Simulation summary

Calculations on Ti₂Ni₄Cu₃ (P3̄m1, trigonal) with r2SCAN yield a ⟨q_Bader⟩(Ti) of 1.43 e, a ⟨q_Bader⟩(Ni) of -0.53 e and a ⟨q_Bader⟩(Cu) of -0.25 e. Calculations on Ag2PbAuCl6 (P-1) with r2SCAN+rVV10 yield a ⟨q_Bader⟩(Ag) of 0.60 e, a ⟨q_Bader⟩(Pb) of 1.33 e, a ⟨q_Bader⟩(Au) of 0.72 e and a ⟨q_Bader⟩(Cl) of -0.54 e.